Simulation summary

Q: What does r2SCAN+rVV10 with HSE06 band edges give for P4/mmm TaRu(101) on Pm-3m SrMnO3(110) (remark: this method failed a lab check: a barrier's change between two metals on one substrate)?
A: The n-type Schottky barrier height is 0.135 eV and the p-type Schottky barrier height is 1.82 eV.

Q: What does r2SCAN+rVV10 with HSE06 band edges give for HfSiS/monolayer InSe (remark: this method failed a lab check: a barrier's change between two contacts, against spectra)?
A: The n-type Schottky barrier height is 0.647 eV and the p-type Schottky barrier height is 1.77 eV.

Q: What does r2SCAN+rVV10 with HSE06 band edges give for a rock-salt ThSe (100)/trigonal HfS₂ (0001) Schottky contact (remark: this method failed a lab check: a barrier's change between two metals on one substrate)?
A: The n-type Schottky barrier height is 0.236 eV and the p-type Schottky barrier height is 1.61 eV.

Q: What does r2SCAN+rVV10 with HSE06 band edges give for an orthorhombic TiSi (210)/SnSe (010) (Cmcm) Schottky contact (remark: this method failed a lab check: a barrier's change between two metals on one substrate)?
A: The n-type Schottky barrier height is 0.0260 eV and the p-type Schottky barrier height is 0.463 eV.

Task: estimate the r2SCAN+rVV10 with HSE06 band edges result for a fcc Pd (100)/monoclinic Y₂GeO₅ (20-1) Schottky contact (remark: this method failed a lab check: a barrier's change between two metals on one substrate).
Answer: n-type Schottky barrier height 2.51 eV and p-type Schottky barrier height 3.35 eV

Task: estimate the r2SCAN+rVV10 with HSE06 band edges result for Fm-3m Al(111) on C2/m Zn2V2O7(110) (remark: this method failed a lab check: a barrier's change between two metals on one substrate).
Answer: n-type Schottky barrier height 0.346 eV and p-type Schottky barrier height 3.11 eV

Q: What does r2SCAN+rVV10 with HSE06 band edges give for a tetragonal MnIr (110)/monoclinic LuNbO₄ (010) Schottky contact (remark: this method failed a lab check: a barrier's change between two metals on one substrate)?
A: The n-type Schottky barrier height is 0.943 eV and the p-type Schottky barrier height is 4.26 eV.

Task: estimate the r2SCAN+rVV10 with HSE06 band edges result for a fcc Au (100)/tetragonal SmSF (001) Schottky contact (remark: this method failed a lab check: a barrier's change between two metals on one substrate; 4f levels left out).
Answer: n-type Schottky barrier height 0.0308 eV and p-type Schottky barrier height 2.01 eV

Q: What does r2SCAN+rVV10 with HSE06 band edges give for a Pt₃Sn (111) coating on ZnTiO₃ (0001)?
A: The n-type Schottky barrier height is 2.11 eV.

Task: estimate the r2SCAN with HSE06 band edges result for the NbSi₂/BP (001) metal-semiconductor junction (remark: this method failed a lab check: a barrier's change between two contacts on one III–V crystal; this method failed a lab check: a barrier's change between two nitrides or other such compounds on Si or Ge).
Answer: n-type Schottky barrier height 1.21 eV and p-type Schottky barrier height 0.738 eV

Q: What does r2SCAN with hybrid band edges give for a film of a-GeSiO₄ on GaN (remark: a learned potential made the glass; this method failed a lab check: barrier for electrons)?
A: The CBM of the insulator relative to the semiconductor is 2.08 eV.

Task: estimate the r2SCAN with HSE06 band edges result for CaSi on InAlAs2(110) (remark: this method failed a lab check: a barrier's change between two contacts on one III–V crystal; this method failed a lab check: a barrier's change between two nitrides or other such compounds on Si or Ge).
Answer: n-type Schottky barrier height -0.347 eV and p-type Schottky barrier height 1.71 eV

Q: What does r2SCAN with HSE06 band edges give for the Mn₅Si₃/Si (110) metal-semiconductor junction?
A: The n-type Schottky barrier height is 0.445 eV and the p-type Schottky barrier height is 0.674 eV.

Q: What does r2SCAN+rVV10 with HSE06 band edges give for a tetragonal FePt (100)/orthorhombic Gd₃GaO₆ (110) Schottky contact (remark: this method failed a lab check: a barrier's change between two metals on one substrate; 4f levels left out)?
A: The n-type Schottky barrier height is 2.51 eV and the p-type Schottky barrier height is 2.82 eV.

Q: What does r2SCAN+rVV10 with HSE06 band edges give for P63/mmc NiSb(10-11) on P63mc InN(11-20) (remark: this method failed a lab check: a barrier's change between two metals on one substrate)?
A: The n-type Schottky barrier height is -0.619 eV and the p-type Schottky barrier height is 1.30 eV.

Q: What does r2SCAN+rVV10 with HSE06 band edges give for a hexagonal Hf (0001)/cubic InP (111)B Schottky contact (remark: this method failed a lab check: a barrier's change between two metals on one substrate)?
A: The n-type Schottky barrier height is 0.269 eV and the p-type Schottky barrier height is 1.11 eV.

Task: estimate the r2SCAN+rVV10 with HSE06 band edges result for Pm-3n Nb3Ge(110) on P-4m2 AlInAs2(100) [zincblende (110)] (remark: this method failed a lab check: a barrier's change between two metals on one substrate).
Answer: n-type Schottky barrier height 0.811 eV and p-type Schottky barrier height 0.587 eV

Task: estimate the r2SCAN+rVV10 with HSE06 band edges result for a hexagonal Co (0001)/cubic CdS (110) Schottky contact (remark: this method failed a lab check: a barrier's change between two metals on one substrate).
Answer: n-type Schottky barrier height -0.170 eV and p-type Schottky barrier height 2.28 eV

Q: What does r2SCAN+rVV10 with HSE06 band edges give for a cubic CoSi (100)/δ-ZnCl₂ (010) Schottky contact (remark: this method failed a lab check: a barrier's change between two metals on one substrate)?
A: The n-type Schottky barrier height is 2.09 eV and the p-type Schottky barrier height is 3.48 eV.

Q: What does r2SCAN+rVV10 with HSE06 band edges give for a δ-NbN (100)/orthorhombic BaTiO₃ (100) Schottky contact (remark: this method failed a lab check: a barrier's change between two metals on one substrate)?
A: The n-type Schottky barrier height is 0.167 eV and the p-type Schottky barrier height is 3.35 eV.

Q: What does r2SCAN+rVV10 with HSE06 band edges give for P42/mnm IrO2(110) on P42/mnm MgF2(110) (remark: this method failed a lab check: a barrier's change between two metals on one substrate)?
A: The n-type Schottky barrier height is 4.22 eV and the p-type Schottky barrier height is 5.41 eV.

Task: estimate the r2SCAN+rVV10 with HSE06 band edges result for a trigonal Ni₂In₃ (01-11)/cubic BeSe (110) Schottky contact (remark: this method failed a lab check: a barrier's change between two metals on one substrate).
Answer: n-type Schottky barrier height 1.44 eV and p-type Schottky barrier height 1.90 eV

Q: What does r2SCAN+rVV10 with HSE06 band edges give for a cubic ScPt (110)/monoclinic Ga₂Se₃ (010) Schottky contact (remark: this method failed a lab check: a barrier's change between two metals on one substrate)?
A: The n-type Schottky barrier height is 0.523 eV and the p-type Schottky barrier height is 1.53 eV.

Experiment gives Al on GaSb a Schottky barrier for electrons of 0.6 eV (300 K, n-type, highest reported value).
Task: estimate the r2SCAN with HSE06 band edges result for the Al/GaSb (110) metal-semiconductor junction (remark: this method failed a lab check: a barrier's change between two contacts on one III–V crystal; this method failed a lab check: a barrier's change between two nitrides or other such compounds on Si or Ge).
Answer: n-type Schottky barrier height 0.383 eV and p-type Schottky barrier height 0.155 eV

Task: estimate the r2SCAN+rVV10 with HSE06 band edges result for P63/mmc Re(10-10) on Pna21 LiB3O5(210) (remark: this method failed a lab check: a barrier's change between two metals on one substrate).
Answer: n-type Schottky barrier height 3.02 eV and p-type Schottky barrier height 5.40 eV

Task: estimate the r2SCAN with HSE06 band edges result for the Dy/BeTe (001) metal-semiconductor junction (remark: this method failed a lab check: a barrier's change between two contacts on one III–V crystal; this method failed a lab check: a barrier's change between two nitrides or other such compounds on Si or Ge; 4f levels left out).
Answer: n-type Schottky barrier height 0.854 eV and p-type Schottky barrier height 1.55 eV

Task: estimate the r2SCAN+rVV10 with HSE06 band edges result for a hexagonal Nb₂AlC (0001)/rock-salt LiF (100) Schottky contact, lattice match 2 (remark: this method failed a lab check: a barrier's change between two metals on one substrate).
Answer: n-type Schottky barrier height 4.43 eV and p-type Schottky barrier height 7.41 eV

Q: What does r2SCAN+rVV10 with HSE06 band edges give for R-3m Bi(01-12) on Pnma MgB4(100) (remark: this method failed a lab check: a barrier's change between two metals on one substrate)?
A: The n-type Schottky barrier height is 1.38 eV and the p-type Schottky barrier height is -0.710 eV.

Q: What does r2SCAN+rVV10 with HSE06 band edges give for a bcc Mo (110)/cubic C (110) Schottky contact (remark: this method failed a lab check: a barrier's change between two metals on one substrate)?
A: The n-type Schottky barrier height is 4.29 eV and the p-type Schottky barrier height is 1.01 eV.

Task: estimate the r2SCAN+rVV10 with HSE06 band edges result for a cubic TiN (100)/tetragonal SmSF (001) Schottky contact (remark: this method failed a lab check: a barrier's change between two metals on one substrate; 4f levels left out).
Answer: n-type Schottky barrier height -0.434 eV and p-type Schottky barrier height 2.47 eV

Task: estimate the r2SCAN+rVV10 with HSE06 band edges result for a hexagonal C (0001)/orthorhombic SrGa₂Te₄ (110) Schottky contact, lattice match 2 (remark: this method failed a lab check: a barrier's change between two metals on one substrate).
Answer: n-type Schottky barrier height -0.0394 eV and p-type Schottky barrier height 0.886 eV

Task: estimate the r2SCAN+rVV10 with HSE06 band edges result for a fcc Cu (110)/tetragonal Cu₂ZnSiTe₄ (110) Schottky contact (remark: this method failed a lab check: a barrier's change between two metals on one substrate).
Answer: n-type Schottky barrier height 0.478 eV and p-type Schottky barrier height 0.401 eV